First-principles data

Q: What does DFT-HSE06 give for tetragonal RbMg4Sb3 (P4/mmm) ([001] axis strained uniaxially by -0.5%)?
A: The lattice constant a is 4.716 Å, the lattice constant c is 11.26 Å, the density is 3.634 g/cm³, the mean distance to the nearest neighbour is 2.989 Å, the shortest distance from Sb to its first shell of neighbours is 2.817 Å and the longest distance from Sb to its first shell of neighbours is 2.980 Å.

Q: What does DFT-r2SCAN give for orthorhombic PtPd7 (Cmmm) ([001] axis strained uniaxially by +3%)?
A: The lattice constant a is 5.459 Å, the lattice constant b is 10.92 Å, the lattice constant c is 4.048 Å, the density is 12.93 g/cm³, the mean distance to the nearest neighbour is 2.725 Å and the shortest distance from Pd to its first shell of neighbours is 2.721 Å.